DFT results

r2SCAN+D4 run on Al₄As₂O₁₁ (R32) finished: crystal density = 4.14 g cm⁻³, ΔE vs. competing phases = 135 meV atom⁻¹
r2SCAN+U run on MnInAsO6 (P312) finished: crystal density = 6.01 g cm⁻³, ΔE vs. competing phases = -31 meV atom⁻¹
rev-vdW-DF2 run on AgAuPdSe₄Si (Iba2) finished: crystal density = 6.54 g cm⁻³, ΔE vs. competing phases = 31 meV atom⁻¹
r²SCAN run on Hf₆N₇V (R-3) finished: crystal density = 12.74 g cm⁻³, cohesive energy = 7.26 eV per atom, D(E_F) = 0.27 per eV per atom
r2SCAN+rVV10 run on BiGaSe₂ (R-3m) finished: crystal density = 7.15 g cm⁻³, ΔE vs. competing phases = 157 meV atom⁻¹, cohesive energy = 3.14 eV per atom, D(E_F) = 0.13 per eV per atom
r²SCAN run on Au₃Co (P-6m2) finished: crystal density = 16.57 g cm⁻³, cohesive energy = 3.60 eV per atom, D(E_F) = 0.432 per eV per atom
r2SCAN+D4 run on tungsten disilicide (WSi₂) (P6₃/mmc) finished: crystal density = 8.60 g cm⁻³, ΔE vs. competing phases = 383 meV atom⁻¹, D(E_F) = 0.13 per eV per atom; vs measured: WSi2 (C11b, I4/mmm): density 9870 kg/m³
r²SCAN run on Al₂MgSb₂Te₂Zn (P2₁) finished: crystal density = 4.41 g cm⁻³, ΔE vs. competing phases = 34 meV atom⁻¹
r2SCAN+rVV10 run on thionyl fluoride (SOF₂) (Pmn2₁) finished: crystal density = 2.33 g cm⁻³, ΔE vs. competing phases = 9 meV atom⁻¹, cohesive energy = 3.54 eV per atom
r²SCAN run on AgAlBe₂O₄ (R-3m) finished: crystal density = 5.09 g cm⁻³, ΔE vs. competing phases = 16 meV atom⁻¹, cohesive energy = 5.74 eV per atom
r²SCAN run on La₃NiSe₄ (I-42d) finished: crystal density = 6.70 g cm⁻³, ΔE vs. competing phases = 132 meV atom⁻¹, cohesive energy = 5.22 eV per atom, D(E_F) = 0.68 per eV per atom
r²SCAN run on B₄₈K₆Np (Pm-3m) finished: crystal density = 2.80 g cm⁻³, ΔE vs. competing phases = 49 meV atom⁻¹, cohesive energy = 5.67 eV per atom, D(E_F) = 0.16 per eV per atom
r²SCAN run on AgZn₃ (P-6m2) finished: crystal density = 8.42 g cm⁻³, ΔE vs. competing phases = 19 meV atom⁻¹, cohesive energy = 1.84 eV per atom, D(E_F) = 0.23 per eV per atom
r²SCAN run on Ge₄N₈NbW (Pmma) finished: crystal density = 6.94 g cm⁻³, ΔE vs. competing phases = 1 meV atom⁻¹, cohesive energy = 5.28 eV per atom, D(E_F) = 0.13 per eV per atom
r2SCAN+rVV10 run on Sb₂Zn (Pna2₁) finished: crystal density = 5.58 g cm⁻³, ΔE vs. competing phases = 11 meV atom⁻¹, cohesive energy = 2.47 eV per atom
r²SCAN run on Mn4Si7 (P-4c2) finished: crystal density = 5.39 g cm⁻³, ΔE vs. competing phases = 18 meV atom⁻¹, cohesive energy = 4.39 eV per atom; vs measured: density 5.186 g/cm³ (tetragonal Mn4Si7 type)